DFT results

| Compound | Symmetry | Case | Theory | Remark | Surface energy [J/m^2] |
|---|---|---|---|---|---|
| spinel CuZr2S4 | - | (100) facet | r2SCAN+rVV10 | - | 0.82 |
| hexagonal ThFe4Co | #187 | (11-22) facet | DFT-r2SCAN | - | 2.12 |
| orthorhombic Al5O6(BO3) | #36 | (011) facet | DFT-r2SCAN | may be polar | 1.64 |
| SrAg4Cd | P-6m2 | (10-10) surface | DFT-PBEsol | - | 0.81 |
| monoclinic As2TeS2 | #12 | (401) facet | r2SCAN+rVV10 | - | 0.21 |
| orthorhombic Zn2Sn2SbP3 | #17 | (010) facet | DFT-r2SCAN | - | 0.59 |
| stannite-type Cu2CdSnTe4 | - | (001) facet | r2SCAN+rVV10 | - | 0.41 |
| cubic ordered Mg0.25Zn0.75Te | #215 | (110) facet | DFT-r2SCAN | - | 0.32 |
| In8SbAs7 | F-43m | (100) surface | DFT-r2SCAN | - | 0.70 |
| A15 Cr3Si | - | (110) facet | DFT-r2SCAN | - | 2.57 |
| cubic Sr3N2 | #206 | (111) facet | r2SCAN+rVV10 | - | 0.68 |
| ternary skutterudite Ge3Ir2Se3 | R-3 | (10-14) surface | DFT-r2SCAN | - | 1.16 |
| orthorhombic Sr5Rh14B10 | #69 | (010) facet | DFT-r2SCAN | - | 1.54 |
| BiMnAlO5 | Pbam | (110) surface | r2SCAN+U | - | 1.22 |
| trigonal CaSnTeO6 | #149 | (0001) facet | DFT-r2SCAN | may be polar | 2.11 |
| ThTl3 | Pm-3m | (211) surface | DFT-r2SCAN | - | 0.82 |
| monoclinic Ca3UO6 | #14 | (010) facet | DFT-r2SCAN | - | 1.11 |
| monoclinic PbCu2O2 | #15 | (001) facet | DFT-r2SCAN | - | 0.68 |
| Sc2InC | P63/mmc | (10-11) surface | DFT-r2SCAN | - | 1.31 |
| rhombohedral Y2Ni3Ir | #166 | (0001) facet, spin-unpolarized | DFT-PBEsol | - | 1.90 |
| NbAs | I41md | (112) surface | DFT-r2SCAN | - | 1.92 |
| hexagonal YCo3Ni2 | #191 | (21-30) facet | DFT-r2SCAN | - | 2.05 |
| monoclinic PbTe3 | #11 | (011) facet | r2SCAN+rVV10 | - | 0.28 |
| orthorhombic Y3Mg5 | #65 | (221) facet | DFT-r2SCAN | - | 0.97 |
| cubic MnGa4 | #229 | (211) facet | DFT-r2SCAN | - | 1.23 |
| monoclinic HfSnO4 | #13 | (010) facet | DFT-r2SCAN | - | 1.47 |
| orthorhombic Zr3O3N2 | #63 | (023) facet | r2SCAN+rVV10 | - | 1.47 |
| triclinic CeHf7O16 | #1 | (010) facet | DFT-r2SCAN | may be polar | 1.46 |
| rhombohedral Ti3W13 | #166 | (11-23) facet | DFT-r2SCAN | - | 3.47 |
| hexagonal Y2Ge | #189 | (21-30) facet | r2SCAN+rVV10 | - | 1.33 |
| Lu6FeBi2 | P-62m | (10-10) surface | r2SCAN+rVV10 | - | 1.08 |
| monoclinic ZnTiNb2O8 | #3 | (010) facet | r2SCAN+rVV10 | - | 1.35 |